compound & case & method & remark & average Si nearest-neighbor distance [Å] & smallest first-neighbour distance around silicon [Å] & maximum nearest-neighbor (NN) distance d_max of Si [Å] & off-centre displacement of silicon [Å] & average distance from the original host atom to its nearest neighbors before substitution [Å] \\
\hline
γ-InSe (R3m) with 3.12 % of the In atoms substituted by Si, i.e. 5.3×10²⁰ Si per cm³ & bulk layered crystal, periodic array of neutral dopants, site beside 3 Se and 1 In (in its layer's upper half, along z), at the undoped r2SCAN+rVV10 lattice, site symmetry 3m & r²SCAN+rVV10 & not checked against measurements; another form is close in energy, and other methods may prefer it & 2.422 & 2.343 & 2.660 & 0.04 & 2.680 \\